Computed values

compound & system & functional & remark & log10 k$_f$(200 °C) in s⁻¹ & log10 k$_f$(300 °C) in s⁻¹ & log10 k$_f$(400 °C) in s⁻¹ & log10 of the reverse rate constant in s⁻¹ at 300 °C, per site at unit coverages \\
\hline
HCOOH* → COOH* + H* step on the (211) facet of Ir precovered with 1.6 hfac per nm² & 1.82 nm² cell, hfac: hexafluoroacetylacetonate & harmonic transition-state theory on r2SCAN+rVV10//rev-vdW-DF2 & the same calculation in rev-vdW-DF2 missed its lab check on clean surfaces' barriers; the barrier may be too high, as the path starts above the reactants' lowest state; the path may rise further; only an estimate, as no saddle converged & 6.8 & 7.7 & 8.4 & -0.6 \\